Simulation summary

w-BN (P63mc) by DFT (PBEsol) => elastic Debye temperature θD 1904 K; vs lab value: Debye temperature 1460 K (w-BN (wurtzite))